Calculated properties

NiAuSnSb [P3m1] / MACE-MPA-0 (machine-learned potential) (remark: without LO-TO splitting) / ω_max(Γ): 191 cm⁻¹
Co8 Fe1 Ni2 Ru5 [I4̄2m] / HSE (remark: doubtful: it includes the strain energy of another functional's geometry) / ΔHf: 0.10 eV per atom
cubic ZnTe, W_Zn center, 1 in 16 / MACE-MPA-0 (machine-learned potential) / energy of substitution: 4.37 eV
Cu1 Pd1 Zn2 [Fm3̄m], Pd_Zn⁰ center, 32-atom cell / HSE / mean density of states in a window of roughly ±0.4 eV centred on EF: 0.275 states/eV per atom
Hf4 N15 O1 Ta2 Zr10 [P1] / SCAN+rVV10 / mean density of states in a window of roughly ±0.4 eV centred on EF: 0.273 states/eV per atom
Ge4 Mg7 Pb1 [C2/m], close pair / GGA-PBEsol / mean density of states in a window of roughly ±0.4 eV centred on EF: 0.307 states/eV per atom
(001)-oriented Co2 Ni1 Pd6 surface [Fmmm], 11.4 Å film / PBEsol+DMFT / largest screened d-shell local moment in the paramagnetic phase: 1.918 μB / largest instantaneous d-shell moment m_inst: 2.022 μB
Al2 Au3 [R3̄m], Al_Au⁰ center (12-fold site), 35-atom cell / r²SCAN / average nearest-neighbor outward relaxation at the defect site: -0.043 Å / greatest distance moved by any host atom: 0.085 Å
Cd1 Mg2 S4 Zn1 [I4̄2m], Bi_Cd center, 1 in 4 / GGA-PBEsol (remark: doubtful) / cell spin magnetic moment: 0.185 μB / maximum local spin moment: 0.048 μB
Br2 K4 O1 [I4/mmm], Se_Br center, 1 in 10 / r²SCAN / cell spin magnetic moment: 1 μB / maximum local spin moment: 0.211 μB
Mo1 Ni5 [P6̄2m] / PET-OMat-S (machine-learned potential) (remark: without LO-TO splitting) / ω_max(Γ): 287 cm⁻¹
ScPdGa4 [P21/m], Zn substituting for Ga (5-fold site), 1 in 16 / GGA-PBEsol / mean density of states in a window of roughly ±0.4 eV centred on EF: 0.307 states/eV per atom
Cu1 Ga1 Zn3 [Cmcm] / r²SCAN / ΔHf: -0.02 eV per atom
V2Ni13 [P-1], (100) surface, 8.5 Å film / optPBE-vdW (remark: doubtful: it includes the strain energy of another functional's geometry) / surface formation energy: 2.49 J m-2
N1 Ti1 Zr1 [Pmmn], C_N center, 1 in 8 / AM05 (remark: doubtful: it includes the strain energy of another functional's geometry) / energy of substitution: 1.88 eV
As5 Ca2 Ir8 La2 P3 [Imm2] / r²SCAN / ΔHf: -0.82 eV per atom